ωB97M-V/C-PCM//B3LYP-D4 predicts that the aqueous cleavage of the Si-O bond of Si(OH)3-OCH3 (a cluster model of deposited SiO2) by HF (3 further explicit waters, etchant at 1 mol/L, associative path) (remark: this method missed its lab check) has a ΔG_RC relative to isolated reactants (T = 25 °C) of 17.4 kJ mol⁻¹, a relative Gibbs energy of TS1 (Si-F formation, 25 °C, separated reactants taken as zero) of 70.1 kJ mol⁻¹, a ΔG of the first intermediate (adduct) vs. separated reactants at 25 °C of 41.5 kJ mol⁻¹, a G_rel of the 2nd TS (2 H transfers, T = 25 °C, zero at isolated reactants) of 49.2 kJ mol⁻¹, a ΔG(separated reactants → adduct Int2) at 25 °C of 17.0 kJ mol⁻¹ and a Gibbs free energy of TS3 (Si-O bond cleavage) relative to the separated reactants at 25 °C of 18.0 kJ mol⁻¹.

ωB97M-V/SMD//B3LYP-D4 predicts that the aqueous cleavage of the Si-O bond of Si(OH)2-O in the ring Si(OH)2O(Si(OH)2O) (a cluster model of strained SiO2) by HF2⁻ (3 further explicit waters, etchant at 1 mol/L, associative path) (remark: this method missed its lab check) has a ΔG_RC relative to isolated reactants (T = 25 °C) of -5.0 kJ mol⁻¹, a relative Gibbs energy of TS1 (Si-F formation, 25 °C, separated reactants taken as zero) of 11.6 kJ mol⁻¹, a free energy ΔG of the reaction intermediate referenced to infinitely separated reactants (adduct, 25 °C) of -42.4 kJ mol⁻¹, a relative Gibbs energy of TS2 (Si-O cleavage and H transfer, 25 °C, separated reactants = 0) of -39.2 kJ mol⁻¹ and a relative Gibbs energy of the post-reaction complex (25 °C, separated reactants as zero) of -100.9 kJ mol⁻¹.

LC-ωPBE-D3(BJ)/SMD//B3LYP-D4 predicts that OH⁻-mediated Sn–O bond scission in the SnO2 model cluster Sn(OH)3-OSn(OH)3 in water (1 M etchant, +6 explicit H2O, hydrolytic cleavage) (remark: this method missed its lab check; includes the metal's uptake of water; the metal may hold too few waters; forms with a further bridge, which can be much lower, were left out) has a ΔG_RC relative to isolated reactants (T = 25 °C) of -156.7 kJ mol⁻¹ and a relative Gibbs energy of the post-reaction complex (25 °C, separated reactants as zero) of -124.2 kJ mol⁻¹.

ωB97M-V/SMD//B3LYP-D4 gives the aqueous cleavage of the Ge-S bond of Ge(OH)3-SGeH3 (a cluster model of sulfur-passivated germanium) by HF with H3O⁺ (3 extra explicit H2O, [preassociated etchant] = 1 M, associative mechanism) (remark: this method missed its lab check) a ΔG_RC relative to isolated reactants (T = 25 °C) of 19.9 kJ mol⁻¹, a ΔG of the first intermediate (adduct) vs. separated reactants at 25 °C of 45.4 kJ mol⁻¹, a ΔG‡(TS2, H transfer) measured from the separated reactants at 25 °C of 69.3 kJ mol⁻¹, a ΔG(separated reactants → adduct Int2) at 25 °C of 48.5 kJ mol⁻¹ and a relative Gibbs energy of the post-reaction complex (25 °C, separated reactants as zero) of 36.0 kJ mol⁻¹.

ωB97M-V/SMD//B3LYP-D4 predicts that the aqueous cleavage of the Si-H bond of Si(SiH3)(NH2)(OH)-H (a cluster model of silicon with nitrogen) by OH⁻ (3 further explicit waters, etchant at 1 mol/L, associative path) (remark: this method missed its lab check) has a ΔG_RC relative to isolated reactants (T = 25 °C) of -4.8 kJ mol⁻¹, a Gibbs free energy of the first transition state (Si-O bond formation and H transfer) relative to the separated reactants at 25 °C of 39.7 kJ mol⁻¹, a free energy ΔG of the reaction intermediate referenced to infinitely separated reactants (adduct, 25 °C) of 16.1 kJ mol⁻¹, a ΔG‡ of TS2 measured from the separated reactants at 25 °C (Si–H scission and 2 H transfers) of 37.4 kJ mol⁻¹ and a relative Gibbs energy of the post-reaction complex (25 °C, separated reactants as zero) of -87.6 kJ mol⁻¹.

ωB97M-V/SMD//B3LYP-D4 predicts that the aqueous cleavage of the Ge-O bond of GeH2(GeH3)-OH (a cluster model of germanium) by HF with H3O⁺ (3 further explicit waters, etchant at 1 mol/L, its parts already together, associative path) (remark: this method missed its lab check) has a ΔG_RC relative to isolated reactants (T = 25 °C) of 14.3 kJ mol⁻¹, a free energy ΔG of the reaction intermediate referenced to infinitely separated reactants (adduct, 25 °C) of 4.4 kJ mol⁻¹ and a relative Gibbs energy of the post-reaction complex (25 °C, separated reactants as zero) of -3.7 kJ mol⁻¹.

r2SCAN-D4/SMD//B3LYP-D4 predicts that aqueous Sc-O scission with the HF/H3O⁺ pair as the etchant (Sc(OH)F(H2O)-OSc(OH)2(H2O) cluster for Sc2O3) (3 additional explicit water molecules, 1 M preassociated etchant, incoming ligand binds to the metal first) (remark: this method missed its lab check; includes the metal's uptake of water; the metal may hold too few waters; forms with a further bridge, which can be much lower, were left out) has a ΔG_RC relative to isolated reactants (T = 25 °C) of -141.9 kJ mol⁻¹, a relative Gibbs energy of TS1 (Sc-F formation, 25 °C, separated reactants taken as zero) of -137.1 kJ mol⁻¹, a ΔG of the intermediate vs. separated reactants (bond intact, new ligand other than H2O on the metal, 25 °C) of -186.4 kJ mol⁻¹, a ΔG‡(TS2) with respect to the separated reactants for Sc–O bond scission at 25 °C of -141.1 kJ mol⁻¹ and a relative Gibbs energy of the post-reaction complex (25 °C, separated reactants as zero) of -170.0 kJ mol⁻¹.

ωB97M-V/SMD//B3LYP-D4 gives the aqueous oxidation of the Ge-Ge bond of GeH2(GeH3)-GeH3 (a cluster model of germanium) by H2O2 with HF (3 extra explicit H2O, preassociated etchant at 1 mol/L, concerted oxidation) (remark: this method missed its lab check) a ΔG_RC relative to isolated reactants (T = 25 °C) of 20.7 kJ mol⁻¹ and a relative Gibbs energy of the post-reaction complex (25 °C, separated reactants as zero) of -335.5 kJ mol⁻¹.